First-principles data

Calculations on TaPt2Te6 (C2/m) with r2SCAN+D3(BJ) yield a density of 9.193 g/cm³, a mean distance to the nearest neighbour of 2.713 Å, a lattice constant a of 20.49 Å, a lattice constant b of 3.946 Å, a lattice constant c of 5.973 Å and a β of the conventional cell of 90.24 °. Calculations on 4H-carbon (+0.8% uniaxial strain along [0001]) with Tersoff (force field) yield an energy relative to the unstrained cell of 1.453 meV/atom and a uniaxial stress, positive in tension of 10.15 GPa. Calculations on Co<sub>5</sub>F<sub>5</sub>NaO<sub>3</sub> (Cm, no. 8) (-1.5% uniaxial strain along [010]) with DFT-PBE (remark: not the ground state) yield a volume of 12 Å³ per atom. Calculations on Au<sub>2</sub>COSn (Amm2, no. 38) with DFT-PBEsol (remark: doubtful) yield a density of states within about 0.2 eV of the Fermi level of 0.311 states/eV per atom. Calculations on a two-dimensional structure of bismuth trichloride with DFT-PBE (remark: without LO-TO splitting) yield a highest zone-center phonon frequency of 240 cm⁻¹. With DFT-PBE, we obtain for BrFePZn (Pm, no. 6) (+1.6% biaxial strain in the (100) plane, other dimensions held) a density of states within about 0.2 eV of the Fermi level of 0.646 states/eV per atom, a largest spin moment on one atom of 2.759 μB, an energy relative to the unstrained cell of 3.119 meV/atom and a mean in-plane stress, positive in tension of 1.768 GPa. Calculations on PtZn (Pm-3m, no. 221) with DFT (LDA) (remark: doubtful) yield a mean Fermi velocity of 5.619 10⁵ m/s. Calculations on ordered Ta<sub>0.5</sub>Nb<sub>0.5</sub>P (Pmm2, no. 25) (-0.5% uniaxial strain along [100]) with DFT-PBEsol yield a longest distance from P to its first shell of neighbours of 2.523 Å and a mean transverse strain of 0.133 %. With SevenNet-0 (machine-learned potential), we obtain for ordered In<sub>0.75</sub>Ga<sub>0.25</sub>P (P3m1, no. 156) (+1% uniaxial strain along [1-100]) an energy relative to the unstrained cell of 0.592 meV/atom and a uniaxial stress, positive in tension of 0.767 GPa. With DFT (LDA), we obtain for FeNi<sub>4</sub>Pt<sub>2</sub>Ti (Pmmm, no. 47) a density of states within about 0.2 eV of the Fermi level of 0.684 states/eV per atom, a spin polarisation near the Fermi level of -31.69 % and a largest spin moment on one atom of 2.950 μB. Calculations on RbKDy2S4 (C2/m) (-2% biaxial strain in the (001) plane) with DFT-PBE yield a density of states within about 0.2 eV of the Fermi level of 1.200 states/eV per atom, a spin polarisation near the Fermi level of -100 %, a largest spin moment on one atom of 4.814 μB, an energy relative to the unstrained cell of 6.242 meV/atom and a mean in-plane stress, positive in tension of -1.919 GPa. Calculations on Cl<sub>2</sub>I<sub>2</sub>MnNi (Cm, no. 8) (+2.4% uniaxial strain along [001]) with PBE+D2 yield a net magnetic moment of 1.2 μB per atom.